compound & space group & system & functional & remark & result \\
\hline
Sr2CuFeO3S & P4/nmm & (100) surface, 3.8 Å film & r²SCAN & - & electron work function 3.41 eV \\
FeCoPd4Ni5 & Cm & - & r²SCAN & - & average volume per atom 12.4 A^3/atom \\
Ca2RuGa & R3m & - & HSE & - & average volume per atom 28.6 A^3/atom \\
Cu9 Ge1 Zn2 & P4/mmm & neutral Ge-on-Cu antisite (GeCu) (site 3 of 4), 48-atom supercell, referenced to the pure elements & MACE-MPA-0 (machine-learned potential) & - & energy of formation 0.36 eV \\
Al2 Ca1 Pd4 Y1 & P$\bar{6}$m2 & - & DFT-LDA & - & calculated band gap 0.00 eV \\
Si1 Zr8 & I4/mmm & - & GGA-PBEsol & - & formation energy per atom -0.18 eV per atom \\
Te5 V1 & Cmcm & - & rVV10 & without LO-TO splitting & highest phonon wavenumber at q = 0 (without LO–TO splitting) 235 cm-1 \\
Mg1 Pb2 S5 Sn2 & R3m & - & GGA-PBEsol & - & average volume per atom 23.3 A^3/atom \\
NiCu4Al5 & P4/mmm & (101) surface, 8.7 Å film & DFT-LDA & - & electron work function 4.59 eV \\
Mo1 S3 Se1 W1 & Imm2 & Fe substituting for Mo (FeMo) (site 1 of 2), site fraction 1/4 & DFT-LDA & - & calculated energy gap between occupied and unoccupied states 0.000 eV \\
Ga1 In1 Ti2(110) surface & P4/mmm & 8.1 Å slab & r²SCAN+D3(BJ) & - & surface energy per unit area 1.80 J m⁻² \\
Ag2 Bi1 Sn1 Te4 & P2/m & - & GGA-PBEsol & - & DOS near E$_F$ (about ±0.4 eV) 0.340 states/eV per atom \\
As1 Sc1 Sr1(100) surface & P4/nmm & 10.6 Å slab & r²SCAN+D3(BJ)-ATM & - & surface energy per unit area 0.96 J m⁻² \\
Ca3 Li4 N6 Si2 & C2/m & neutral Li monovacancy (VLi), 30-atom supercell, referenced to the pure elements & MACE-MPA-0 (machine-learned potential) & - & energy of formation 1.31 eV \\
AsS (arsenic monosulfide) & C2/m & Br substituting for S (BrS), site fraction 1/24 & DFT-LDA & doubtful: it includes the strain energy of another functional's geometry & substitutional energy 0.44 eV \\
Cu2ZnSnSe4 & I-42m & Sc substituting for Sn, 1 in 4 & MS-B86bl & doubtful: it includes the strain energy of another functional's geometry & substitutional energy -2.55 eV \\
Ag2 Al1 Ti1(110) surface & P4/mmm & 6.3 Å slab & HSE & doubtful: it includes the strain energy of another functional's geometry & surface energy per unit area 1.19 J m⁻² \\
CuTa$_2$O$_6$ (copper(II) tantalate) & Imm2 & (100) surface, 5.7 Å slab & HSE & - & total magnetic moment per atom 0.11 Bohr magnetons per atom \\
Ga1 In1 S1 Se1 & C2/m & As substituting for S (AsS), site fraction 1/6 & rVV10 & doubtful & net spin magnetization integrated over the cell 0.333 μ_B; max. atomic spin moment m$_s$ 0.087 μ_B \\
Mo3 W5 & R32 & - & r²SCAN & - & average volume per atom 16.0 A^3/atom \\
Zr2I2BrCl & P1 & - & r²SCAN+D3(BJ) & - & mass density 5.222 g/cm3; mean distance to the closest neighbouring atom 2.762 Å; lattice constant a 7.189 Å; lattice constant b 7.473 Å; cell length c 7.716 Å; avg. distance from Cl to its 3 NNs 2.671 Å \\
F1 Fe1 Na1 O4 S1 & P$\bar{1}$ & N substituting for O (NO) (site 4 of 4), site fraction 1/16 & r²SCAN & - & lattice constant a 5.404 Å; lattice constant b 5.451 Å; cell length c 7.188 Å; mean distance between the dopant and the closest atom 1.504 Å; atomic volume change ΔΩ/Ω$_0$ -1.285 % \\
Ag2 Si1 Te3(010) surface & Cmc2$_1$ & 3.8 Å slab & r²SCAN & - & surface energy per unit area 0.21 J m⁻² \\
MgZr2Mo & P4/mmm & - & vdW-DF-cx & doubtful: it includes the strain energy of another functional's geometry & formation energy per atom 0.00 eV per atom \\